1. orthorhombic Sb2Se3 (Pnma), interstitial Al, in the growth that favours it most, with chemical potentials relative to the elements of -1.81 eV for Al: r2SCAN+rVV10 with HSE06 band edges (remark: a lower state may be missing; not checked against measurements) formation energy E_f of the defect with charge +3 for a Fermi level at the top of the valence band -1.15 eV, formation energy E_f of the defect with charge +2 for a Fermi level at the top of the valence band -0.25 eV, formation energy E_f of the defect with charge +1 for a Fermi level at the top of the valence band 0.28 eV, energy of defect formation with the Fermi level at the gap centre 0.96 eV